ScSn2 (I41/amd), r2SCAN structure
functional: LAK + Boltzmann transport with a constant mean free path
remark: the same calculation in r2SCAN missed its lab check; so anisotropic that a polycrystal's value can lie far from the mean
apparent carrier density 1/(e·abs(⟨R_H⟩)) at 295 K: 4.89 ×10²² cm⁻³
μ_Hall/ℓ (T = 295 K, MFP ℓ in nm): 0.745 cm²/(V s)

Ag (Fm-3m), r2SCAN structure
functional: HSE06 + Boltzmann transport with a constant mean free path
remark: the same calculation in r2SCAN missed its lab check
apparent carrier density 1/(e·abs(⟨R_H⟩)) at 295 K: 8.98 ×10²² cm⁻³
μ_Hall/ℓ (T = 295 K, MFP ℓ in nm): 0.813 cm²/(V s)

tetragonal InCu₂Lu₂ (P4/mbm), r2SCAN-optimized geometry
functional: PBEsol + Boltzmann transport with a constant mean free path
remark: the same calculation in r2SCAN missed its lab check; so anisotropic that a polycrystal's value can lie far from the mean
apparent carrier density 1/(e·abs(⟨R_H⟩)) at 295 K: 5.19 ×10²² cm⁻³
μ_Hall/ℓ (T = 295 K, MFP ℓ in nm): 0.981 cm²/(V s)

A15 Nb₃Si, r2SCAN-optimized geometry
functional: LAK + Boltzmann transport with a constant mean free path
remark: the same calculation in r2SCAN missed its lab check; the lattice has imaginary phonons at 295 K in one or more functionals
apparent carrier density 1/(e·abs(⟨R_H⟩)) at 295 K: 3.88 ×10²² cm⁻³
μ_Hall/ℓ (T = 295 K, MFP ℓ in nm): 1.72 cm²/(V s)

Y3Pd2 (R-3), r2SCAN structure
functional: r²SCAN+SOC + Boltzmann transport with a constant mean free path
remark: the same calculation in r2SCAN missed its lab check; a lower, magnetic state may exist
apparent carrier density 1/(e·abs(⟨R_H⟩)) at 295 K: 40.6 ×10²² cm⁻³
μ_Hall/ℓ (T = 295 K, MFP ℓ in nm): 0.0542 cm²/(V s)

tetragonal Mg₄BaSi₃ (P4/mmm), r2SCAN-optimized geometry
functional: r²SCAN+SOC + Boltzmann transport with a constant mean free path
remark: the same calculation in r2SCAN missed its lab check
apparent carrier density 1/(e·abs(⟨R_H⟩)) at 295 K: 0.100 ×10²² cm⁻³
μ_Hall/ℓ (T = 295 K, MFP ℓ in nm): 5.36 cm²/(V s)

tetragonal Ni₂LiP₂ (I4/mmm), r2SCAN-optimized geometry
functional: PBEsol + Boltzmann transport with a constant mean free path
remark: the same calculation in r2SCAN missed its lab check
apparent carrier density 1/(e·abs(⟨R_H⟩)) at 295 K: 5.66 ×10²² cm⁻³
μ_Hall/ℓ (T = 295 K, MFP ℓ in nm): 0.986 cm²/(V s)

α-Hf, r2SCAN-optimized geometry
functional: r²SCAN + Boltzmann transport with a constant mean free path
remark: this method missed its lab check; the bands' parts of the mean Hall coefficient nearly cancel, so unequal scattering could change even its sign
apparent carrier density 1/(e·abs(⟨R_H⟩)) at 295 K: 4.43 ×10²² cm⁻³
μ_Hall/ℓ (T = 295 K, MFP ℓ in nm): 1.00 cm²/(V s)

Y2MgGe2 (P4/mbm), r2SCAN structure
functional: LAK + Boltzmann transport with a constant mean free path
remark: the same calculation in r2SCAN missed its lab check
apparent carrier density 1/(e·abs(⟨R_H⟩)) at 295 K: 1.54 ×10²² cm⁻³
μ_Hall/ℓ (T = 295 K, MFP ℓ in nm): 1.16 cm²/(V s)

NiAs-type BiRh (P6₃/mmc), r2SCAN-optimized geometry
functional: HSE06 + Boltzmann transport with a constant mean free path
remark: the same calculation in r2SCAN missed its lab check; the lattice has imaginary phonons at 295 K in one or more functionals; the mean Hall coefficient's sign depends on the scattering that is assumed
apparent carrier density 1/(e·abs(⟨R_H⟩)) at 295 K: 25.2 ×10²² cm⁻³
μ_Hall/ℓ (T = 295 K, MFP ℓ in nm): 0.252 cm²/(V s)

hexagonal ordered Mg₀.₆₂₅Hg₀.₃₇₅ (P6₃/mcm), r2SCAN-optimized geometry
functional: LAK + Boltzmann transport with a constant mean free path
remark: the same calculation in r2SCAN missed its lab check
apparent carrier density 1/(e·abs(⟨R_H⟩)) at 295 K: 1.42 ×10²² cm⁻³
μ_Hall/ℓ (T = 295 K, MFP ℓ in nm): 2.58 cm²/(V s)

monoclinic Ir₂Y₅ (C2/c), crystal structure from r²SCAN, cell edges b, c, a in order of increasing length
functional: r²SCAN + Boltzmann transport with a constant mean free path
remark: this method missed its lab check; the bands' parts of the mean Hall coefficient nearly cancel, so unequal scattering could change even its sign
apparent carrier density 1/(e·abs(⟨R_H⟩)) at 295 K: 2.55 ×10²² cm⁻³
μ_Hall/ℓ (T = 295 K, MFP ℓ in nm): 0.789 cm²/(V s)